First-principles data

When the reaction N2H4(g) → N2H3* + H* (dissociative adsorption; N2H3 goes to the In atom and H to the N atom) at two top atoms that face each other across a trough (bare In and bare N) on clean (10-10)-oriented InN surface (lateral cell area of 1.61 nm²) is calculated with r²SCAN+rVV10, the N-In bond length of the newly formed bond in the product is 2.18 Å and the H-N bond length of the newly formed bond in the product is 1.02 Å.

We ran r²SCAN on vacancy-compensated, anion-doped Pca2₁ ZrO2 with N on 3.12% of anion sites and 1.56% of O sites empty ((111)-oriented film under +2% in-plane biaxial strain, Zr32O61N2 cell, homogeneous switching through the tetragonal structure) (remark: not checked against measurements; probably an upper bound; the tetragonal structure is distorted) and found that its polarisation switching barrier is 22.5 meV per formula unit.

We ran HSE06 on vanadium replacing silicon paired with scandium replacing silicon in 4H-silicon carbide (lowest-energy configuration for each charge state) (remark: not checked against measurements) and found that its minimum eigenvalue of the elastic dipole tensor P(q = +1), electron chemical potential at the VBM (positive for a defect that expands the host) is 8.6 eV, its elastic dipole P_mid (intermediate eigenvalue, positive for outward expansion of the crystal), charge +1, E_F = VBM is 17.8 eV and its largest eigenvalue of the defect force-dipole tensor at charge +1, with the Fermi level at the valence band edge (positive when the defect expands the lattice) is 20.8 eV.

We ran r²SCAN + harmonic transition-state theory on sulfur interstitial migration in Ni3Al (trinickel aluminide) (space group No. 221) (S2 pressure of 1 bar, dilute limit assumed, compound phases excluded) (remark: not checked against measurements; run without spin, though r2SCAN would give the crystal moments) and found that its log₁₀ of the permeability Φ (atoms m⁻¹ s⁻¹) at 100 °C is -15.3, its log₁₀ of the permeability Φ (atoms m⁻¹ s⁻¹) at 400 °C is -0.5 and its log₁₀ of the permeability Φ (atoms m⁻¹ s⁻¹) at 800 °C is 6.4.

When CH3CH2I* → C2H5* + I* on Cp-precovered Ir(111) (1.9 Cp/nm²) (lateral cell area: 1.61 nm²) is calculated with RPBE//rev-vdW-DF2 (remark: the layer has a lower arrangement that the search missed; the clean surface's cell may differ in width; further bonds break past the saddle), the change in transition-state energy from the clean surface, with both energies relative to the gas is 0.51 eV.

We ran LAK on r²SCAN geometries on a Ga atom (bonded to 4 O; to 5 O without the defect; 2.20 Å from the defect) at an O vacancy holding one H (charge +1; as H on metal; the missing O was bonded to 3 Ga; nearest metals Ga at 2.0 Å, Ga at 2.0 Å, Ga at 2.2 Å, Ga at 3.1 Å and Ga at 3.3 Å) in amorphous Ga2O3 (a-Ga2O3) (remark: such values missed their lab check; a learned potential made the glass) and found that its ⁷¹Ga quadrupole coupling C_Q (eQV_zz/h) is 22.4 MHz.

When the gas-phase dissociative electron attachment e⁻ + BMe2(acac) → BMe2 + acac⁻ (acac: acetylacetonato) is calculated with B2GP-PLYP-D3(BJ)//ωB97X-D3(BJ) (remark: not checked against measurements), the thermochemical threshold E_th(0 K) is 2.83 eV.

We ran HSE06 on Hf_Al–Ge_Al in corundum (aluminium oxide) (charge +1, spin 1/2, about C3 symmetry, nucleus: O with 1 Ge at 1.83 Å and 3 Al at 1.88 to 2.05 Å, 1.83 Å from the atom with the most spin, mean of 3 alike) (remark: this charge is never the stable one) and found that its ¹⁷O principal hyperfine coupling constant (smallest in magnitude) is -54.6 MHz, its ¹⁷O A-tensor eigenvalue of intermediate magnitude is -54.8 MHz, its largest-magnitude principal value of the ¹⁷O hyperfine tensor is -87.7 MHz and its core spin-polarisation contribution to A_iso(¹⁷O) is 7.79 MHz.

When the gas-phase silylation MoI4 + SiH2Cl2 → Mo(SiHCl2)I3 + HI is calculated with ωB97M-V//ωB97X-D3(BJ) (remark: not checked against measurements), the Δ_rH(298 K) is 83.1 kJ/mol, the Gibbs free energy of reaction at 100 °C and 1 bar is 85.4 kJ/mol, the Gibbs free energy of reaction at 200 °C and 1 bar is 86.5 kJ/mol, the Gibbs free energy of reaction at 300 °C and 1 bar is 87.4 kJ/mol and the Gibbs free energy of reaction at 400 °C and 1 bar is 88.3 kJ/mol.

When an In atom (bonded to 5 O; to 4 O without the defect; 3.86 Å from the defect) at an O vacancy holding one H (charge +1; as H on metal; the missing O was bonded to 3 In; nearest metals In at 1.9 Å, In at 2.1 Å, In at 2.3 Å, In at 3.1 Å and Ga at 3.3 Å) in amorphous In-Ga-Zn-O (In:Ga:Zn = 2:1:1) is calculated with r²SCAN (remark: not checked against measurements; a learned potential made the glass; without the cell's charged background, about 0.2 eV higher per unit of positive charge; with the core hole its sign may differ), the initial-state contribution to the In 1s binding energy shift from the average over In atoms in the defect-free film is 0.37 eV and the initial-state In 1s core-level binding energy shift relative to the same atom in the defect-free structure is 0.19 eV.

When the reaction Sn-O + HF → Sn-F + H-O of one molecule with one Sn-O bond in non-crystalline ZnSnO3 (one 2.03 Å bond screened for low product energy, nearest neighbours 5 O for the attacked Sn and 3 Sn for the leaving O, whose remaining bonds lie 114° and 144° from this one) is calculated with PBE0-D3(BJ) on r²SCAN+rVV10 geometries (remark: a learned potential made the glass), the calculated Γ-point band gap of the cell before the molecule is introduced is 3.13 eV.

When Si on P's site in zinc-blende InP (space group F-43m) (charge 0, spin 1/2, about Cs symmetry, nucleus: In with 3 P at 2.55 to 2.59 Å and 1 Si at 2.56 Å, 2.56 Å from the atom with the most spin, mean of 2 alike) is calculated with r²SCAN on HSE06 geometries (remark: sensitive to the k-mesh; the isotropic part lacks core polarization; in a test radical the isotropic part was over 25% off the all-electron value), the isotropic hyperfine coupling constant a_iso for ¹¹⁵In is -39.0 MHz and the axial component of the ¹¹⁵In hyperfine tensor, (A∥ − a_iso)/2 is 7.77 MHz.

We ran r²SCAN on H at the Σ9 (221)[1-10] symmetric tilt grain boundary in bcc W (one solute atom per 0.90 nm²) (remark: only its sign was checked against measurements) and found that its Rice-Wang change in work of separation per solute atom, solute left in its as-cleaved position (negative if embrittling) is -0.68 eV and its W_sep(segregated) − W_sep(clean), as-cleaved solute position is -0.12 J m⁻².

When Zn_Si–Bi_Si in diamond cubic silicon (space group No. 227) (charge 0, spin 1/2, about Cs symmetry, nucleus: Si with 3 Si at 2.33 to 2.35 Å and 1 Bi at 2.63 Å, 6.25 Å from the atom with the most spin) is calculated with HSE06 (remark: probably depends on the cell's size; the isotropic part lacks core polarization), the isotropic part of the ²⁹Si hyperfine tensor is -1.96 MHz and the anisotropic HF interaction constant b for ²⁹Si (defined by A∥ = a + 2b) is -3.73 MHz.

When C on O's site next to interstitial K in alpha-quartz SiO2 (space group P3221) (net spin 1 μB at charge 0 and 0 μB at charge -1) is calculated with r²SCAN (remark: such energies were too low in their lab check), the vertical PL energy, conduction band electron captured by the defect at q = 0 is 2.07 eV, the E_opt (vertical), electron photoionization to the conduction band from charge -1 is 4.36 eV, the vertical optical emission energy, defect to valence band, charge -1 before capture is 2.25 eV and the vertical photoionisation energy for hole release from charge state 0 is 4.54 eV.

When clean NiO(100) with adsorbed CF2 (0.73 intact molecules per nm²) is calculated with RPBE-D3//r²SCAN+rVV10 (remark: not checked against measurements; no Hubbard U), the ΔE_ads (negative means binding) is -1.45 eV.

We ran LAK ΔSCF on r²SCAN geometries on an In atom (with a share of the trapped electrons; neighbours O at 2.14, 2.25, 2.35, 2.54 and 2.54 Å; nearest metal Ga at 2.70 Å; 3.58 Å from the defect) at interstitial H (charge -1; as a hydroxyl; nearest metals Zn at 2.5 Å, Zn at 2.5 Å, Ga at 2.6 Å, Ga at 2.6 Å and Ga at 2.9 Å) in amorphous In-Ga-Zn-O (In:Ga:Zn = 1:2:1) (remark: not checked against measurements; a learned potential made the glass; metals trap two of the electrons, and in HSE06 such forms are almost never as stable as charge +1; includes a lasting rearrangement of the glass; without the cell's charged background, about 0.2 eV higher per unit of positive charge) and found that its In 3d XPS binding energy shift vs. the mean over In atoms in the defect-free film is -0.09 eV.

We ran HSE06 on substitutional C on an O site with added H near the amorphous HfO2/amorphous InGaZnO4 interface (in the amorphous InGaZnO4, 3.7 Å away from interface 2) (remark: one site in one model; shallow levels aren't counted; the passivant doesn't stay bonded at the defect; includes a wider rearrangement of the stack; its depth differs with its charge) and found that its stable charge state at the a-InGaZnO4 VBM is 7 e and its stable charge state at the CBM of amorphous InGaZnO4 is 5 e.

We ran ωB97M-V/C-PCM//B3LYP-D4 on the aqueous cleavage of the Sc-O bond of ScCl2(H2O)-OSc(OH)2(H2O) (a cluster model of Sc2O3) by H3PO4 (3 further explicit waters, etchant at 1 mol/L, a path on which the metal first binds the new group) (remark: this method missed its lab check; the metal has fewer neighbors than in many solids, so may react far more easily than its film; the metal may hold too few waters; ωB97M-V's barriers on metals are below measured ones; forms with a further bridge, which can be much lower, were left out) and found that its effective activation Gibbs energy at 25 °C (maximum rise above the lowest preceding minimum, reactants included) is 55.4 kJ/mol and its lg(k/s⁻¹) per bond from Eyring theory at 25 °C and c(etchant) = 1 mol/L is 3.1.

When the reaction SiH2I2* → SiH2I* + I* on Si-terminated tetragonal WSi2(112) precovered with 4.8 CH3 per nm² (1.24 nm² cell) is calculated with harmonic transition-state theory on rev-vdW-DF2 (remark: this method missed its lab check on clean surfaces' barriers; the barrier may be too high, as the path starts above the reactants' lowest state; the surface itself rearranges; the layer rearranges into a higher form than its reference, and a lower one may exist), the base-10 logarithm of the forward reaction rate constant in s⁻¹ at 200 °C is -0.9, the base-10 logarithm of the forward reaction rate constant in s⁻¹ at 300 °C is 1.3, the base-10 logarithm of the forward reaction rate constant in s⁻¹ at 400 °C is 2.9 and the log10 of the reactive sticking coefficient at 300 °C, neglecting site blocking by the layer is -13.0.

When molybdenum interstitial in amorphous Ta3N5 (defect charge +2, E_F at mid-gap, mean over cells (lowest-energy site in each)) is calculated with r²SCAN+rVV10 on r²SCAN geometries (remark: not checked against measurements; a learned potential made the glass), the heat of solution relative to bulk Mo is -1.68 eV and the E_sol (ref. free Mo atom) is -7.67 eV.

We ran DD-PBE0 on HSE06 geometries on Sc_Hf–F_O in HfO2 (hafnium dioxide) (space group No. 29) (charge -1, spin 1/2, on the O site with 3 Hf at a mean 2.10 Å, about C1 symmetry, nucleus: Hf with 7 O at 2.04 to 2.26 Å, 5.93 Å from the atom with the most spin) (remark: this charge is never the stable one; the electron may be partly the host's own) and found that its net spin within the atom's Voronoi cell is 0.004 electrons.

We ran rev-vdW-DF2 on an ordered monolayer of the carboxylic acid C7H5F9O2 (R-COOH → RCOO* + ½ H2, R = 1H,1H,2H,2H-perfluorohexyl) on bare Rh(111) (remark: this kind of calculation missed its lab check) and found that its most stable coverage by energy per molecule (among 2.3, 2.68 and 3.22) is 3.22 molecules/nm².

We ran DLPNO-CCSD(T)/CBS//B3LYP-D4 plus ωB97M-V/SMD solvation on oxidation of the Si-H bond of Si(SiH3)2F-H by H2O2 in F⁻-containing aqueous solution, Si(SiH3)2F-H modelling Si (3 additional explicit water molecules, 1 M preassociated etchant, stepwise oxidation) (remark: this method missed its lab check) and found that its G(reactant complex) − G(separated reactants) at 25 °C is 22.0 kJ/mol, its free energy of the adduct intermediate relative to the isolated reactants at 25 °C is 23.8 kJ/mol, its ΔG‡ of TS2 for H transfer with O–H formation, Si–H cleavage and O–O cleavage at 25 °C, measured from the separated reactants is 73.5 kJ/mol and its product-complex free energy at 25 °C, referenced to the free reactants is -448.9 kJ/mol.